When Sr₃Hf₂ZrAs₆ [C2/m] is calculated with r2SCAN, the volume is 24.8 Å³ per atom.

We ran r2SCAN+rVV10 on Cs₂Y₂Bi₂S [I4/mmm] and found that its volume is 38.6 Å³ per atom.

When RbKReF6 [P-31c] is calculated with r2SCAN, the volume is 17.8 Å³ per atom.

When MnCoB [Fmmm] is calculated with r2SCAN, the volume is 9.1 Å³ per atom.

When Cs₃CeSc₂S₆ [C2/m] is calculated with r2SCAN+rVV10, the volume is 27.5 Å³ per atom.

When Pb₂TeS [R3̄m] is calculated with r2SCAN+rVV10, the volume is 30.0 Å³ per atom.

We ran r2SCAN on La3Ni7Ge4 [C2/m] and found that its volume is 16.8 Å³ per atom.

When Zr₂Ni₅Rh [Pbam] is calculated with r2SCAN, the volume is 13.2 Å³ per atom.